Computed values

## the gas-phase dissociative electron attachment e⁻ + WOCl2 → WCl2⁻ + O
PBE0-D3(BJ)//ωB97X-D3(BJ) results
remark: not checked against measurements; a ground state's spin is unsure
thermochemical threshold energy at 0 K: 5.71 eV

## reaction Pt(CH3)2(cod)(g) + 2 SiH2Cl2(g) → PtSi(s) + CH2CHCCH(g) + SiCl2(g) + 2 C2H2(g) + 3 H2(g) + 2 CH3(g) + 2 HCl(g), cod: 1,5-cyclooctadiene
ωB97M(2) with measured sublimation enthalpies and rev-vdW-DF2's formation energy of the solid results
remark: the same calculation in ωB97M-V missed its lab check
reaction enthalpy at 298 K: 11.48 eV

## loss of one H atom from adsorbed SiHF3 to the surface, forming SiF3* and H*, on Si-terminated CoSi2(111)
optB88-vdW//rev-vdW-DF2 results
remark: not checked against measurements
reaction energy (each species adsorbed separately): -0.84 eV

## YNiSn (Pnma), r2SCAN structure, axes b < a < c
PBEsol results
mean Fermi velocity: 4.12 ×10⁵ m/s

## reaction CH3F* → CH3* + F* on Ru/Si-terminated CsCl-type RuSi(110)
optB88-vdW//rev-vdW-DF2 results
remark: the same calculation in rev-vdW-DF2 missed its lab check
activation barrier from the adsorbed reactant: 0.93 eV
energy of the transition state relative to the gas-phase reactant: 0.67 eV

## wurtzite GaN (P63mc), Ga on N's site, net spin 2 μB at charge 0 and 1 μB at charge -1
DD-r2SCAN results
remark: such values missed their lab check
relaxation energy (charge 0, from the geometry of charge -1): 0.55 eV
Huang Rhys factor (charge 0, from the geometry of charge -1): 14
effective phonon energy (charge 0, along the 0/-1 configuration coordinate): 33 meV
relaxation energy (charge -1, from the geometry of charge 0): 0.54 eV
Huang Rhys factor (charge -1, from the geometry of charge 0): 14
effective phonon energy (charge -1, along the 0/-1 configuration coordinate): 33 meV

## gas-phase reaction GaMe2(OEt) → GaHMe2 + MeCHO
CCSD(T)//PBE0-D3(BJ) results
remark: not checked against measurements
reaction enthalpy at 298 K: 136.4 kJ/mol

## Re on W's site beside an adatom of H in free-standing monolayer 2H-WSe2
HSE06 results
remark: the same atoms are lower as another defect; a hybrid suits the metal reservoir poorly; not checked against measurements
formation energy when neutral (from hcp Re, H2 gas and bcc W): 2.51 eV

## B4 ZnO, pair made of lithium replacing zinc and magnesium replacing zinc, charge -1, atom: Mg with 4 O at 1.92 to 1.98 Å, part of the defect
r2SCAN results
Bader charge of Mg (ground state): 1.66 e

## N occupying the oxygen site in amorphous 5:1:6 In-Ga-Zn oxide, Fermi level at the conduction band edge, reference states ½N2 and ½O2, oxygen site with original nearest neighbors Ga (1.82 Å) and In (2.15, 2.16 Å)
HISS results
remark: a learned potential made the glass; not checked against measurements, and a related check on crystals missed; one site in one model; may include the glass's own relaxation
formation energy (charge +1): 5.09 eV
formation energy (charge -1): 4.06 eV

## an isolated pair of neutral Ga and Pd atoms, lowest electronic state found, classical scattering by the repulsive part of the potential, by centre-of-mass energy
scalar-relativistic CCSD(T) results
remark: not checked against measurements
momentum-transfer cross section (at 100 eV): 4.31 Å²
momentum-transfer cross section (at 300 eV): 2.76 Å²

## gas-phase reaction SiH2Me2 → SiHMe + CH4
CCSD(T)//PBE0-D3(BJ) results
reaction enthalpy at 298 K: 219.8 kJ/mol

## oxygen substituting for a single rhodium atom 0.8 Å beneath the silicon-terminated (011) surface of RhSi in the MnP structure, unit cell with b < a < c, O leaves the site during geometry optimization
rev-vdW-DF2 results
height of O above the clean surface's top atoms: 0.97 Å
displacement of O from the lattice site: 1.86 Å
distance from O to the nearest Si: 1.72 Å
Bader charge of O: -1.54 e
largest displacement of a host atom: 1.02 Å

## amorphous 1:1:4 indium-gallium-zinc oxide, O atom (bonded to 1 Ga and 3 Zn; 3.71 Å from the defect) at interstitial H (charge -1; as a hydroxyl; nearest metals Zn at 2.4 Å, Zn at 2.5 Å, Ga at 2.5 Å, Ga at 2.8 Å and In at 3.2 Å)
LAK on r2SCAN geometries results
remark: such values missed their lab check; a learned potential made the glass; it may ionize in a larger cell; metals trap two of the electrons, and in HSE06 such forms are almost never as stable as charge +1; includes a lasting rearrangement of the glass
quadrupole coupling C_Q of ¹⁷O: -2.49 MHz

## aqueous reaction CH3COOH + Ga(OH)2(OGa(OH)2(H2O))(H2O) → Ga(OH)2(OC(O)(CH3))(H2O) + Ga(OH)3(H2O), 1 M undissociated species in pure water, implicit solvent only
ωB97M-V/SMD//B3LYP-D4 results
remark: checked against only a few measurements
Gibbs energy of reaction at 25 °C: 22.5 kJ/mol
electronic energy of reaction: 28.3 kJ/mol

## gas-phase dissociation iBu⁻ → iPr + CH2⁻, parent molecule: isobutyl radical
ωB97M-V//ωB97X-D3(BJ) results
remark: not checked against measurements
dissociation energy at 0 K: 3.50 eV

## D019 Al3Y(0001) under a thin melt-quenched SiO2 layer, overlayer of 39 atoms/nm², configurational average (n = 2), 137 Å² surface supercell
LAK + Boltzmann transport results
remark: the same calculation in r2SCAN missed its lab check on pure metals; a learned potential made the layer
diffuseness 1 - p of electron scattering (share of drift momentum lost, 0 if specular): 0.730
added resistivity times thickness per surface of a thick film: 41.88 μΩ cm nm

## adsorbed SnBr4 on hydroxylated alpha-Al2O3(0001), 15.3 bridging OH/nm², associative (non-dissociative) adsorption at 0.73 nm⁻²
RPBE-D3//r2SCAN+rVV10 results
remark: not checked against measurements; a bond of the surface opens
adsorption energy (negative if bound): -0.76 eV

## gas-phase dissociative electron attachment e⁻ + MoCl2(PMe3) → MoCl(PMe3) + Cl⁻
PBE0-D3(BJ)//ωB97X-D3(BJ) results
remark: not checked against measurements
thermochemical threshold energy at 0 K: 0.53 eV

## clean AlN(10-10) slab, surface N atom (bonded to 4 Al; 0.1 Å below the adsorbate-free surface's top heavy atom) beside reacted CF2 (split into CF (on Al and N) and F (on Al)), coverage 1.08 × 10¹⁴ cm⁻²
r2SCAN ΔSCF on r2SCAN+rVV10 geometries results
remark: its lab check passed, but had no case like this; other products may be lower
core-level N 1s binding energy (from the vacuum level of the adsorbate-free surface, calibrated to one measured line): 401.05 eV
core-level N 1s binding-energy shift (relative to the substrate's own line): -0.05 eV
initial-state part of the N 1s shift (relative to the substrate's own line): -0.20 eV
final-state (screening) part of the N 1s shift (relative to the substrate's own line): 0.15 eV

## organosilicate glass (SiCOH) with one methyl group to three Si (modelled as Si30C10O55H30), reaction Si-O + H2O → Si-OH + H-O of one molecule with one Si-O bond, lowest found in a search over such bonds
PBE0-D3(BJ) on r2SCAN+rVV10 geometries results
remark: the same calculation in r2SCAN+rVV10 missed its lab check on reaction energies; the glass is a bond-switching model
reaction energy (from the free gas and the empty glass, negative if favourable): -0.72 eV

## vacancy of S beside a vacancy of S across the layer in free-standing monolayer SnS (puckered)
r2SCAN+rVV10 results
remark: such values missed their lab check
transition level above valence band (+1/0): 0.56 eV
transition level below conduction band (+1/0): 1.31 eV
transition level relative to the vacuum level (+1/0): -4.40 eV
transition level above valence band (0/-1): 1.44 eV
transition level below conduction band (0/-1): 0.43 eV
transition level relative to the vacuum level (0/-1): -3.51 eV

## elementary step TaBr5(ads) + Al(ads) → TaBr4(ads) + AlBr(ads) on the Al-terminated (110) surface of Al3Ta
rev-vdW-DF2 results
remark: the saddle has no imaginary mode on a rigid slab; a lower path, on which other bonds change too, may exist; further bonds break past the saddle
Ta-Br distance in the transition state (breaking bond): 2.92 Å
Br-Al distance in the transition state (forming bond): 2.52 Å
net Bader charge on the adsorbate in the transition state: -1.85 e
zero-point correction to the forward barrier: 0.00 eV

## β-Si3N4(0001) with 6.0 surface NH2 and 6.0 surface NH species per square nanometre, reaction N-Hf(NH2)2(NMe2)* + NH3 → N-Hf(NH2)3* + HNMe2 (co-reactant's ligand exchange; following N-H* + Hf(NMe2)4 → N-Hf(NMe2)3* + HNMe2 and then N-Hf(NMe2)3* + NH3 → N-Hf(NH2)(NMe2)2* + HNMe2 and then N-Hf(NH2)(NMe2)2* + NH3 → N-Hf(NH2)2(NMe2)* + HNMe2; the grafted Hf is bonded to one N, one NH and one NH2 of the surface), surface cell area 1.50 nm²
transition-state theory on ωB97M-V//r2SCAN+rVV10 results
remark: r2SCAN+rVV10 missed its lab check on barriers; the products lie above the transition state
log10 of the rate constant of crossing the barrier in s⁻¹ (from the adsorbed state, 300 °C): 5.2
log10 of the rate constant of crossing the barrier in s⁻¹ (from the adsorbed state, 400 °C): 6.4